Relaxed structures from a DFT study of an adlayer of Cp on Al/Cu-terminated η2-CuAl(001) (axes b < c < a)

They can include metastable forms and reference structures, such as a clean host or a free molecule. Learned potentials proposed many of the starting structures, and made any amorphous part.

A slab (Al60C10Cu55H10), relaxed in rev-vdW-DF2 with the first 80 atoms held:
135
Lattice="11.861 0 0 -5.7262 10.3872 0 0 0 30" pbc="T T F"
Al 3.222 1.439 6
Cu 5.719 1.651 6.026
Al -0.295 3.516 6
Cu 2.202 3.728 6.026
Al 8.048 5.594 6
Cu -1.315 5.806 6.026
Al 4.531 7.671 6
Cu 7.028 7.883 6.026
Al 1.013 9.749 6
Cu 3.511 9.961 6.026
Al 8.217 1.863 6.053
Al 4.699 3.94 6.053
Al 1.182 6.018 6.053
Al -2.335 8.095 6.053
Al 6.008 10.173 6.053
Cu 1.074 1.818 7.314
Cu 9.417 3.895 7.314
Cu 5.9 5.973 7.314
Cu 2.382 8.05 7.314
Cu -1.135 10.128 7.314
Cu 10.333 1.429 7.399
Cu 6.815 3.507 7.399
Cu 3.298 5.584 7.399
Cu -0.219 7.662 7.399
Cu -3.737 9.739 7.399
Al 5.745 1.694 8.638
Al 2.228 3.772 8.638
Al -1.29 5.849 8.638
Al 7.054 7.926 8.638
Al 3.536 10.004 8.638
Al 2.954 0.985 8.86
Al -0.563 3.063 8.86
Al 7.78 5.14 8.86
Al 4.263 7.217 8.86
Al 0.745 9.295 8.86
Al 0.163 0.276 9.083
Al 8.507 2.353 9.083
Al 4.989 4.431 9.083
Al 1.472 6.508 9.083
Al -2.046 8.586 9.083
Cu 7.436 0.541 10.321
Cu 3.919 2.618 10.321
Cu 0.401 4.696 10.321
Cu -3.116 6.773 10.321
Cu 5.227 8.851 10.321
Cu 4.834 0.152 10.406
Cu 1.317 2.229 10.406
Cu -2.201 4.307 10.406
Cu 6.143 6.384 10.406
Cu 2.625 8.462 10.406
Al 9.552 0.107 11.668
Cu 0.189 0.319 11.694
Al 2.686 0.531 11.72
Al 6.035 2.185 11.668
Cu 8.532 2.397 11.694
Al -0.832 2.608 11.72
Al 2.517 4.262 11.668
Cu 5.015 4.474 11.694
Al 7.512 4.686 11.72
Al -1 6.34 11.668
Cu 1.497 6.551 11.694
Al 3.995 6.763 11.72
Al -4.518 8.417 11.668
Cu -2.02 8.629 11.694
Al 0.477 8.841 11.72
Cu 7.404 0.486 12.982
Cu 3.886 2.564 12.982
Cu 0.369 4.641 12.982
Cu -3.148 6.718 12.982
Cu 5.195 8.796 12.982
Cu 4.802 0.097 13.067
Cu 1.284 2.175 13.067
Cu -2.233 4.252 13.067
Cu 6.111 6.33 13.067
Cu 2.593 8.407 13.067
Al 0.214 0.362 14.305
Al 8.557 2.44 14.305
Al 5.04 4.517 14.305
Al 1.523 6.595 14.305
Al -1.995 8.672 14.305
Al 2.277 3.848 14.531
Al -1.235 5.908 14.512
Al 5.724 1.725 14.593
Al 7.055 7.98 14.563
Al 3.592 10.011 14.586
Al 2.942 1.048 14.721
Al -0.534 3.112 14.742
Al 7.814 5.157 14.696
Al 4.299 7.25 14.746
Al 0.748 9.296 14.691
Cu 7.643 0.894 15.986
Cu 10.232 1.318 16.025
Cu 6.765 3.359 16.012
Cu -3.79 9.599 16.017
Cu 3.218 5.461 16.073
Cu -2.892 7.16 16.065
Cu -0.342 7.502 16.07
Cu 4.22 3.068 16.212
Cu 0.665 5.137 16.194
Cu 5.506 9.316 16.247
Al 0.613 0.985 17.084
Al 5.449 5.206 17.08
Al 1.93 7.335 17.067
Cu 0.699 9.46 17.149
Cu 3.153 1.095 17.193
Cu -0.488 3.192 17.239
Cu 7.875 5.244 17.175
Al 2.017 3.35 17.283
Al -1.568 5.396 17.26
Cu 4.377 7.434 17.255
Al -1.779 9.103 17.435
Al 8.794 2.836 17.509
Al 6.954 7.627 17.498
Al 3.313 9.82 17.547
Al 5.672 1.437 17.564
C 8.224 1.884 19.226
C 8.778 0.454 19.38
C 6.703 1.72 19.395
C -2.632 8.618 19.509
C -4.027 8.182 19.571
H -2.353 9.653 19.73
H 9.779 0.393 19.838
H -4.856 8.872 19.753
H 6.187 2.579 19.852
C -1.834 7.495 19.869
H -0.746 7.498 19.938
C 7.85 6.821 19.982
C 1.976 10.089 20.049
C 6.537 0.414 20.059
H 8.613 2.509 20.058
C -2.673 6.391 20.101
H 6.969 6.205 20.16
H -2.35 5.385 20.361
H 2.086 9.07 20.427
H 5.589 0.045 20.458

A slab (Al60C10Cu55H10), relaxed in rev-vdW-DF2 with the first 80 atoms held:
135
Lattice="11.861 0 0 -5.7262 10.3872 0 0 0 30" pbc="T T F"
Al 3.222 1.439 6
Cu 5.719 1.651 6.026
Al -0.295 3.516 6
Cu 2.202 3.728 6.026
Al 8.048 5.594 6
Cu -1.315 5.806 6.026
Al 4.531 7.671 6
Cu 7.028 7.883 6.026
Al 1.013 9.749 6
Cu 3.511 9.961 6.026
Al 8.217 1.863 6.053
Al 4.699 3.94 6.053
Al 1.182 6.018 6.053
Al -2.335 8.095 6.053
Al 6.008 10.173 6.053
Cu 1.074 1.818 7.314
Cu 9.417 3.895 7.314
Cu 5.9 5.973 7.314
Cu 2.382 8.05 7.314
Cu -1.135 10.128 7.314
Cu 10.333 1.429 7.399
Cu 6.815 3.507 7.399
Cu 3.298 5.584 7.399
Cu -0.219 7.662 7.399
Cu -3.737 9.739 7.399
Al 5.745 1.694 8.638
Al 2.228 3.772 8.638
Al -1.29 5.849 8.638
Al 7.054 7.926 8.638
Al 3.536 10.004 8.638
Al 2.954 0.985 8.86
Al -0.563 3.063 8.86
Al 7.78 5.14 8.86
Al 4.263 7.217 8.86
Al 0.745 9.295 8.86
Al 0.163 0.276 9.083
Al 8.507 2.353 9.083
Al 4.989 4.431 9.083
Al 1.472 6.508 9.083
Al -2.046 8.586 9.083
Cu 7.436 0.541 10.321
Cu 3.919 2.618 10.321
Cu 0.401 4.696 10.321
Cu -3.116 6.773 10.321
Cu 5.227 8.851 10.321
Cu 4.834 0.152 10.406
Cu 1.317 2.229 10.406
Cu -2.201 4.307 10.406
Cu 6.143 6.384 10.406
Cu 2.625 8.462 10.406
Al 9.552 0.107 11.668
Cu 0.189 0.319 11.694
Al 2.686 0.531 11.72
Al 6.035 2.185 11.668
Cu 8.532 2.397 11.694
Al -0.832 2.608 11.72
Al 2.517 4.262 11.668
Cu 5.015 4.474 11.694
Al 7.512 4.686 11.72
Al -1 6.34 11.668
Cu 1.497 6.551 11.694
Al 3.995 6.763 11.72
Al -4.518 8.417 11.668
Cu -2.02 8.629 11.694
Al 0.477 8.841 11.72
Cu 7.404 0.486 12.982
Cu 3.886 2.564 12.982
Cu 0.369 4.641 12.982
Cu -3.148 6.718 12.982
Cu 5.195 8.796 12.982
Cu 4.802 0.097 13.067
Cu 1.284 2.175 13.067
Cu -2.233 4.252 13.067
Cu 6.111 6.33 13.067
Cu 2.593 8.407 13.067
Al 0.214 0.362 14.305
Al 8.557 2.44 14.305
Al 5.04 4.517 14.305
Al 1.523 6.595 14.305
Al -1.995 8.672 14.305
Al 5.785 1.766 14.521
Al 2.26 3.843 14.534
Al 7.095 8.012 14.512
Al -1.246 5.883 14.564
Al 3.558 10.04 14.566
Al -0.517 3.094 14.719
Al 7.782 5.171 14.718
Al 4.318 7.244 14.744
Al 0.737 9.339 14.707
Al 2.977 1.025 14.752
Cu 10.239 1.313 16.019
Cu -0.319 7.542 16.047
Cu 7.691 0.957 16.121
Cu 6.747 3.331 16.099
Cu 3.222 5.45 16.064
Cu -2.859 7.165 16.1
Cu -3.805 9.581 16.093
Cu 4.168 3.033 16.166
Cu 0.657 5.182 16.228
Cu 5.472 9.294 16.161
Al 5.42 5.144 17.106
Al 1.94 7.299 17.073
Al 0.528 0.967 17.162
Al 5.459 1.206 17.24
Cu -0.494 3.257 17.193
Cu 7.891 5.242 17.194
Cu 4.376 7.395 17.245
Cu 0.831 9.446 17.181
Cu 3.009 1.1 17.257
Al 8.918 2.963 17.335
Al 1.979 3.362 17.28
Al 6.853 7.535 17.276
Al -1.72 9.107 17.443
Al -1.512 5.553 17.497
Al 3.376 9.771 17.521
C 9.348 0.109 19.535
H 0.108 7.627 19.539
C 8.636 1.37 19.648
H 7.552 1.477 19.629
C -0.964 7.461 19.625
C -1.955 8.482 19.636
C -1.6 6.203 19.749
C 10.742 0.426 19.801
C 9.562 2.387 19.875
C -3.218 7.826 19.916
H -1.738 9.523 19.893
H 3.171 9.581 19.941
H 5.815 10.075 19.875
C 10.871 1.794 19.972
H -1.071 5.286 20.021
C -3.005 6.464 19.993
H 9.321 3.43 20.079
H -4.168 8.338 20.067
H -0.065 2.334 20.166
H 8.094 5.706 20.17

A slab (Al60C15Cu55H15), relaxed in rev-vdW-DF2 with the first 80 atoms held:
145
Lattice="11.861 0 0 -5.7262 10.3872 0 0 0 30" pbc="T T F"
Al 3.222 1.439 6
Cu 5.719 1.651 6.026
Al -0.295 3.516 6
Cu 2.202 3.728 6.026
Al 8.048 5.594 6
Cu -1.315 5.806 6.026
Al 4.531 7.671 6
Cu 7.028 7.883 6.026
Al 1.013 9.749 6
Cu 3.511 9.961 6.026
Al 8.217 1.863 6.053
Al 4.699 3.94 6.053
Al 1.182 6.018 6.053
Al -2.335 8.095 6.053
Al 6.008 10.173 6.053
Cu 1.074 1.818 7.314
Cu 9.417 3.895 7.314
Cu 5.9 5.973 7.314
Cu 2.382 8.05 7.314
Cu -1.135 10.128 7.314
Cu 10.333 1.429 7.399
Cu 6.815 3.507 7.399
Cu 3.298 5.584 7.399
Cu -0.219 7.662 7.399
Cu -3.737 9.739 7.399
Al 5.745 1.694 8.638
Al 2.228 3.772 8.638
Al -1.29 5.849 8.638
Al 7.054 7.926 8.638
Al 3.536 10.004 8.638
Al 2.954 0.985 8.86
Al -0.563 3.063 8.86
Al 7.78 5.14 8.86
Al 4.263 7.217 8.86
Al 0.745 9.295 8.86
Al 0.163 0.276 9.083
Al 8.507 2.353 9.083
Al 4.989 4.431 9.083
Al 1.472 6.508 9.083
Al -2.046 8.586 9.083
Cu 7.436 0.541 10.321
Cu 3.919 2.618 10.321
Cu 0.401 4.696 10.321
Cu -3.116 6.773 10.321
Cu 5.227 8.851 10.321
Cu 4.834 0.152 10.406
Cu 1.317 2.229 10.406
Cu -2.201 4.307 10.406
Cu 6.143 6.384 10.406
Cu 2.625 8.462 10.406
Al 9.552 0.107 11.668
Cu 0.189 0.319 11.694
Al 2.686 0.531 11.72
Al 6.035 2.185 11.668
Cu 8.532 2.397 11.694
Al -0.832 2.608 11.72
Al 2.517 4.262 11.668
Cu 5.015 4.474 11.694
Al 7.512 4.686 11.72
Al -1 6.34 11.668
Cu 1.497 6.551 11.694
Al 3.995 6.763 11.72
Al -4.518 8.417 11.668
Cu -2.02 8.629 11.694
Al 0.477 8.841 11.72
Cu 7.404 0.486 12.982
Cu 3.886 2.564 12.982
Cu 0.369 4.641 12.982
Cu -3.148 6.718 12.982
Cu 5.195 8.796 12.982
Cu 4.802 0.097 13.067
Cu 1.284 2.175 13.067
Cu -2.233 4.252 13.067
Cu 6.111 6.33 13.067
Cu 2.593 8.407 13.067
Al 0.214 0.362 14.305
Al 8.557 2.44 14.305
Al 5.04 4.517 14.305
Al 1.523 6.595 14.305
Al -1.995 8.672 14.305
Al -1.243 5.906 14.512
Al 5.728 1.729 14.586
Al 2.255 3.818 14.568
Al 7.06 7.992 14.552
Al 3.597 10.006 14.589
Al 2.958 1.017 14.7
Al -0.559 3.118 14.722
Al 7.8 5.155 14.699
Al 4.305 7.236 14.716
Al 0.745 9.294 14.683
Cu 7.646 0.892 15.971
Cu 10.25 1.319 16.015
Cu 6.725 3.365 16.038
Cu 3.242 5.45 16.038
Cu -3.786 9.593 16.034
Cu -2.908 7.152 16.067
Cu -0.355 7.501 16.069
Cu 4.187 3.053 16.162
Cu 0.662 5.135 16.174
Cu 5.522 9.341 16.259
Al 0.68 1.068 17.065
Al 1.919 7.294 17.063
Cu 0.721 9.443 17.136
Cu 3.176 1.091 17.167
Cu -0.475 3.212 17.213
Cu 7.804 5.237 17.178
Cu 4.367 7.426 17.192
Al -1.599 5.389 17.261
Al 5.303 5.052 17.414
Al 6.881 7.544 17.421
Al 8.8 2.835 17.483
Al 2.095 3.512 17.491
Al -1.769 9.097 17.473
Al 3.308 9.8 17.517
Al 5.692 1.422 17.553
C 8.271 1.863 19.2
C 8.831 0.436 19.355
C 6.754 1.695 19.395
C -2.355 8.543 19.508
C -3.802 8.522 19.624
H -4.442 9.403 19.593
H 4.062 2.688 19.692
C 3.758 3.731 19.68
C 2.411 4.187 19.656
C 4.62 4.855 19.698
H 9.845 0.379 19.782
C 2.454 5.626 19.802
C 3.778 6.024 19.844
C -1.916 7.204 19.845
H 6.262 2.556 19.871
H 1.555 3.568 19.937
H 1.582 6.275 19.884
H -0.873 6.896 19.924
H 4.134 7.049 19.95
C 7.662 7.22 19.946
H -1.8 9.421 19.861
H 8.67 2.49 20.027
H 5.676 4.802 19.976
C 6.607 0.401 20.086
C -3.027 6.405 20.072
C 2.048 10.08 20.062
H 6.642 6.907 20.17
H 8.842 5.343 20.313
H 5.674 0.039 20.522
H 2.168 9.069 20.46

A slab (Al60C15Cu55H15), relaxed in rev-vdW-DF2 with the first 80 atoms held:
145
Lattice="11.861 0 0 -5.7262 10.3872 0 0 0 30" pbc="T T F"
Al 3.222 1.439 6
Cu 5.719 1.651 6.026
Al -0.295 3.516 6
Cu 2.202 3.728 6.026
Al 8.048 5.594 6
Cu -1.315 5.806 6.026
Al 4.531 7.671 6
Cu 7.028 7.883 6.026
Al 1.013 9.749 6
Cu 3.511 9.961 6.026
Al 8.217 1.863 6.053
Al 4.699 3.94 6.053
Al 1.182 6.018 6.053
Al -2.335 8.095 6.053
Al 6.008 10.173 6.053
Cu 1.074 1.818 7.314
Cu 9.417 3.895 7.314
Cu 5.9 5.973 7.314
Cu 2.382 8.05 7.314
Cu -1.135 10.128 7.314
Cu 10.333 1.429 7.399
Cu 6.815 3.507 7.399
Cu 3.298 5.584 7.399
Cu -0.219 7.662 7.399
Cu -3.737 9.739 7.399
Al 5.745 1.694 8.638
Al 2.228 3.772 8.638
Al -1.29 5.849 8.638
Al 7.054 7.926 8.638
Al 3.536 10.004 8.638
Al 2.954 0.985 8.86
Al -0.563 3.063 8.86
Al 7.78 5.14 8.86
Al 4.263 7.217 8.86
Al 0.745 9.295 8.86
Al 0.163 0.276 9.083
Al 8.507 2.353 9.083
Al 4.989 4.431 9.083
Al 1.472 6.508 9.083
Al -2.046 8.586 9.083
Cu 7.436 0.541 10.321
Cu 3.919 2.618 10.321
Cu 0.401 4.696 10.321
Cu -3.116 6.773 10.321
Cu 5.227 8.851 10.321
Cu 4.834 0.152 10.406
Cu 1.317 2.229 10.406
Cu -2.201 4.307 10.406
Cu 6.143 6.384 10.406
Cu 2.625 8.462 10.406
Al 9.552 0.107 11.668
Cu 0.189 0.319 11.694
Al 2.686 0.531 11.72
Al 6.035 2.185 11.668
Cu 8.532 2.397 11.694
Al -0.832 2.608 11.72
Al 2.517 4.262 11.668
Cu 5.015 4.474 11.694
Al 7.512 4.686 11.72
Al -1 6.34 11.668
Cu 1.497 6.551 11.694
Al 3.995 6.763 11.72
Al -4.518 8.417 11.668
Cu -2.02 8.629 11.694
Al 0.477 8.841 11.72
Cu 7.404 0.486 12.982
Cu 3.886 2.564 12.982
Cu 0.369 4.641 12.982
Cu -3.148 6.718 12.982
Cu 5.195 8.796 12.982
Cu 4.802 0.097 13.067
Cu 1.284 2.175 13.067
Cu -2.233 4.252 13.067
Cu 6.111 6.33 13.067
Cu 2.593 8.407 13.067
Al 0.214 0.362 14.305
Al 8.557 2.44 14.305
Al 5.04 4.517 14.305
Al 1.523 6.595 14.305
Al -1.995 8.672 14.305
Al 5.801 1.767 14.509
Al 7.099 8.012 14.505
Al 2.236 3.829 14.552
Al -1.249 5.87 14.573
Al 3.552 10.044 14.574
Al 2.975 0.996 14.724
Al -0.533 3.091 14.713
Al 7.768 5.176 14.716
Al 4.303 7.228 14.706
Al 0.743 9.355 14.721
Cu 10.28 1.296 16.033
Cu 3.236 5.426 16.048
Cu -0.303 7.542 16.018
Cu 4.13 3.004 16.084
Cu 6.708 3.365 16.079
Cu -2.879 7.159 16.077
Cu 5.466 9.27 16.112
Cu -3.835 9.565 16.131
Cu 7.718 0.987 16.183
Cu 0.684 5.155 16.217
Al 8.967 3.094 17.118
Al 1.907 7.258 17.106
Cu 3.011 1.071 17.212
Al 5.471 1.261 17.236
Cu -0.443 3.253 17.196
Cu 7.85 5.257 17.201
Cu 4.337 7.352 17.175
Al 6.765 7.428 17.201
Cu 0.86 9.459 17.202
Al 0.499 0.927 17.353
Al 5.285 4.943 17.441
Al -1.657 9.13 17.359
Al 2.062 3.395 17.451
Al -1.467 5.621 17.507
Al 3.409 9.737 17.519
C -1.433 6.492 19.513
H -2.943 8.178 19.55
C 4.846 4.451 19.574
C 3.438 4.718 19.64
H 2.987 5.706 19.554
C -1.893 7.879 19.552
H 5.936 9.18 19.569
C 5.396 10.124 19.627
C 3.958 10.259 19.565
C -0.177 1.001 19.82
C 9.409 1.27 19.849
C 2.756 3.507 19.843
H 8.411 1.701 19.939
C 5.001 3.041 19.88
H 5.589 5.202 19.863
H -2.103 5.694 19.859
C -0.047 6.53 19.91
C -0.803 8.683 19.914
H 0.878 1.194 20.019
C 10.606 1.948 19.975
C 3.749 2.476 20.033
H 5.958 2.53 19.989
H 0.588 5.652 20.026
H 3.314 9.459 19.951
H 1.697 3.417 20.09
C 0.342 7.85 20.095
H -0.826 9.761 20.074
H 3.534 1.429 20.244
H -1.134 3.015 20.162
H 1.339 8.195 20.365

A slab (Al60C15Cu55H15), relaxed in rev-vdW-DF2 with the first 80 atoms held:
145
Lattice="11.861 0 0 -5.7262 10.3872 0 0 0 30" pbc="T T F"
Al 3.222 1.439 6
Cu 5.719 1.651 6.026
Al -0.295 3.516 6
Cu 2.202 3.728 6.026
Al 8.048 5.594 6
Cu -1.315 5.806 6.026
Al 4.531 7.671 6
Cu 7.028 7.883 6.026
Al 1.013 9.749 6
Cu 3.511 9.961 6.026
Al 8.217 1.863 6.053
Al 4.699 3.94 6.053
Al 1.182 6.018 6.053
Al -2.335 8.095 6.053
Al 6.008 10.173 6.053
Cu 1.074 1.818 7.314
Cu 9.417 3.895 7.314
Cu 5.9 5.973 7.314
Cu 2.382 8.05 7.314
Cu -1.135 10.128 7.314
Cu 10.333 1.429 7.399
Cu 6.815 3.507 7.399
Cu 3.298 5.584 7.399
Cu -0.219 7.662 7.399
Cu -3.737 9.739 7.399
Al 5.745 1.694 8.638
Al 2.228 3.772 8.638
Al -1.29 5.849 8.638
Al 7.054 7.926 8.638
Al 3.536 10.004 8.638
Al 2.954 0.985 8.86
Al -0.563 3.063 8.86
Al 7.78 5.14 8.86
Al 4.263 7.217 8.86
Al 0.745 9.295 8.86
Al 0.163 0.276 9.083
Al 8.507 2.353 9.083
Al 4.989 4.431 9.083
Al 1.472 6.508 9.083
Al -2.046 8.586 9.083
Cu 7.436 0.541 10.321
Cu 3.919 2.618 10.321
Cu 0.401 4.696 10.321
Cu -3.116 6.773 10.321
Cu 5.227 8.851 10.321
Cu 4.834 0.152 10.406
Cu 1.317 2.229 10.406
Cu -2.201 4.307 10.406
Cu 6.143 6.384 10.406
Cu 2.625 8.462 10.406
Al 9.552 0.107 11.668
Cu 0.189 0.319 11.694
Al 2.686 0.531 11.72
Al 6.035 2.185 11.668
Cu 8.532 2.397 11.694
Al -0.832 2.608 11.72
Al 2.517 4.262 11.668
Cu 5.015 4.474 11.694
Al 7.512 4.686 11.72
Al -1 6.34 11.668
Cu 1.497 6.551 11.694
Al 3.995 6.763 11.72
Al -4.518 8.417 11.668
Cu -2.02 8.629 11.694
Al 0.477 8.841 11.72
Cu 7.404 0.486 12.982
Cu 3.886 2.564 12.982
Cu 0.369 4.641 12.982
Cu -3.148 6.718 12.982
Cu 5.195 8.796 12.982
Cu 4.802 0.097 13.067
Cu 1.284 2.175 13.067
Cu -2.233 4.252 13.067
Cu 6.111 6.33 13.067
Cu 2.593 8.407 13.067
Al 0.214 0.362 14.305
Al 8.557 2.44 14.305
Al 5.04 4.517 14.305
Al 1.523 6.595 14.305
Al -1.995 8.672 14.305
Al 3.577 10.09 14.494
Al 5.755 1.748 14.571
Al 2.265 3.768 14.593
Al -1.321 5.895 14.597
Al 7.101 7.944 14.584
Al 2.982 1.01 14.706
Al -0.568 3.059 14.686
Al 7.791 5.166 14.708
Al 4.257 7.266 14.708
Al 0.79 9.317 14.708
Cu 6.765 3.365 16.04
Cu 0.599 5.044 15.978
Cu 3.195 5.464 16.015
Cu -0.276 7.526 16.01
Cu -3.824 9.628 16.025
Cu 7.662 0.97 16.127
Cu 10.203 1.264 16.092
Cu 5.475 9.244 16.084
Cu 4.174 3.097 16.212
Cu -2.821 7.27 16.267
Cu -0.523 3.162 17.146
Al 5.469 5.187 17.068
Al -1.596 9.396 17.081
Cu 2.981 1.228 17.186
Cu 7.951 5.323 17.18
Cu 4.333 7.34 17.187
Cu 0.825 9.429 17.186
Al 3.266 9.527 17.204
Al 0.506 0.872 17.311
Al 8.842 2.997 17.409
Al 5.572 1.454 17.51
Al 1.757 7.011 17.467
Al 6.861 7.68 17.528
Al 1.982 3.562 17.558
Al -1.357 5.552 17.559
C 1.213 6.07 19.192
C 1.766 4.649 19.384
C -0.301 5.909 19.394
H 1.658 0.09 19.575
H 7.726 0.564 19.595
C 7.377 1.593 19.639
C 6.008 1.999 19.64
C 6.895 8.407 19.588
C -4.968 9.863 19.601
C 8.191 2.741 19.702
H 2.785 4.599 19.799
H -0.819 6.796 19.791
H 9.258 2.72 19.934
C 6.005 3.434 19.853
C 7.312 3.877 19.894
H -4.078 7.843 19.896
C 5.596 10.299 19.89
H 11.007 0.952 19.986
H 5.194 1.34 19.96
H 5.11 4.045 19.966
H 7.64 4.908 20.029
H 1.61 6.718 20.005
C 5.554 8.014 19.973
C 0.717 3.936 20.131
C -0.446 4.654 20.143
H 5.223 6.989 20.134
C 4.767 9.155 20.093
H 3.708 9.17 20.347
H 0.842 2.941 20.566
H -1.378 4.324 20.606

A slab (Al60C15Cu55H15), relaxed in rev-vdW-DF2 with the first 80 atoms held:
145
Lattice="11.861 0 0 -5.7262 10.3872 0 0 0 30" pbc="T T F"
Al 3.222 1.439 6
Cu 5.719 1.651 6.026
Al -0.295 3.516 6
Cu 2.202 3.728 6.026
Al 8.048 5.594 6
Cu -1.315 5.806 6.026
Al 4.531 7.671 6
Cu 7.028 7.883 6.026
Al 1.013 9.749 6
Cu 3.511 9.961 6.026
Al 8.217 1.863 6.053
Al 4.699 3.94 6.053
Al 1.182 6.018 6.053
Al -2.335 8.095 6.053
Al 6.008 10.173 6.053
Cu 1.074 1.818 7.314
Cu 9.417 3.895 7.314
Cu 5.9 5.973 7.314
Cu 2.382 8.05 7.314
Cu -1.135 10.128 7.314
Cu 10.333 1.429 7.399
Cu 6.815 3.507 7.399
Cu 3.298 5.584 7.399
Cu -0.219 7.662 7.399
Cu -3.737 9.739 7.399
Al 5.745 1.694 8.638
Al 2.228 3.772 8.638
Al -1.29 5.849 8.638
Al 7.054 7.926 8.638
Al 3.536 10.004 8.638
Al 2.954 0.985 8.86
Al -0.563 3.063 8.86
Al 7.78 5.14 8.86
Al 4.263 7.217 8.86
Al 0.745 9.295 8.86
Al 0.163 0.276 9.083
Al 8.507 2.353 9.083
Al 4.989 4.431 9.083
Al 1.472 6.508 9.083
Al -2.046 8.586 9.083
Cu 7.436 0.541 10.321
Cu 3.919 2.618 10.321
Cu 0.401 4.696 10.321
Cu -3.116 6.773 10.321
Cu 5.227 8.851 10.321
Cu 4.834 0.152 10.406
Cu 1.317 2.229 10.406
Cu -2.201 4.307 10.406
Cu 6.143 6.384 10.406
Cu 2.625 8.462 10.406
Al 9.552 0.107 11.668
Cu 0.189 0.319 11.694
Al 2.686 0.531 11.72
Al 6.035 2.185 11.668
Cu 8.532 2.397 11.694
Al -0.832 2.608 11.72
Al 2.517 4.262 11.668
Cu 5.015 4.474 11.694
Al 7.512 4.686 11.72
Al -1 6.34 11.668
Cu 1.497 6.551 11.694
Al 3.995 6.763 11.72
Al -4.518 8.417 11.668
Cu -2.02 8.629 11.694
Al 0.477 8.841 11.72
Cu 7.404 0.486 12.982
Cu 3.886 2.564 12.982
Cu 0.369 4.641 12.982
Cu -3.148 6.718 12.982
Cu 5.195 8.796 12.982
Cu 4.802 0.097 13.067
Cu 1.284 2.175 13.067
Cu -2.233 4.252 13.067
Cu 6.111 6.33 13.067
Cu 2.593 8.407 13.067
Al 0.214 0.362 14.305
Al 8.557 2.44 14.305
Al 5.04 4.517 14.305
Al 1.523 6.595 14.305
Al -1.995 8.672 14.305
Al 5.785 1.786 14.502
Al -1.24 5.927 14.512
Al 2.244 3.811 14.576
Al 7.064 7.982 14.555
Al 3.576 10.028 14.562
Al 2.996 0.996 14.703
Al -0.568 3.119 14.718
Al 7.812 5.154 14.732
Al 4.292 7.252 14.716
Al 0.734 9.323 14.717
Cu 10.243 1.307 16.018
Cu 3.235 5.46 16.032
Cu -3.797 9.586 16.038
Cu 7.663 0.924 16.058
Cu 4.16 3.065 16.13
Cu 6.71 3.361 16.105
Cu -2.902 7.166 16.109
Cu -0.355 7.516 16.116
Cu 0.663 5.126 16.161
Cu 5.485 9.326 16.212
Al 0.605 1.012 17.104
Al 1.912 7.242 17.117
Cu 3.036 1.146 17.162
Al 5.487 1.248 17.218
Cu -0.459 3.197 17.201
Cu 7.814 5.253 17.233
Al -1.589 5.357 17.22
Cu 4.36 7.429 17.203
Cu 0.786 9.423 17.196
Al 5.331 5.122 17.339
Al 8.823 2.853 17.374
Al -1.76 9.172 17.444
Al 2.079 3.518 17.52
Al 6.886 7.635 17.464
Al 3.307 9.766 17.494
C 8.963 1.796 19.508
C 9.105 0.341 19.554
H 9.814 2.475 19.61
H 4.657 3.077 19.599
C 2.612 4.037 19.552
H -3.061 6.81 19.623
C -2.302 8.923 19.62
C 4.058 3.985 19.654
C -3.279 7.876 19.654
C 2.25 5.415 19.842
C -4.559 8.454 19.768
H 4.337 10.246 19.773
C 7.638 2.101 19.894
H 2.006 3.208 19.943
C 4.536 5.273 19.89
H 1.226 5.783 19.913
H -1.258 8.76 19.905
C -4.382 9.875 19.918
C -3.026 10.156 19.864
H 3.156 0.753 19.974
H 7.225 3.107 19.978
C 3.404 6.156 20.014
H 6.382 7.911 19.994
C 2.121 10.221 20.008
H 0.547 0.214 20.077
C 6.944 0.897 20.148
H 5.574 5.539 20.089
H 3.463 7.224 20.22
H 1.894 9.171 20.19
H 5.899 0.81 20.442
